Calculated properties

Formula; Symmetry; Case; Functional; Result
IrIn2; Fm-3m; (110) surface; DFT (r2SCAN); surface energy 1.12 J/m²
CaAu6Bi2; P3m1; -; ab initio molecular dynamics (r2SCAN, at a learned potential's melting point); volume of the crystal at the calculated melting point, by ab initio dynamics 22.10 Å³ per atom